We ran r2SCAN+D3(BJ) on KRb3CdP2 (R3m) (remark: doubtful: it includes the strain energy of another functional's geometry) and found that its energy relative to the composition-weighted average of Rb$_4$CdP$_2$ and K$_4$CdP$_2$ in their R$\bar{3}$m forms is 6.506 meV atom⁻¹.